Task: estimate the r2SCAN+rVV10 result for the etch step *Al + *OH + HF(g) → *Al-F + H2O(g) (HF turning OH into H2O; once the site has reacted with 1 HF) on bare α-Al2O3(1-102) slab (in-plane cell area of 1.22 nm²).
Answer: length of the newly formed Al–F bond in the product 1.65 Å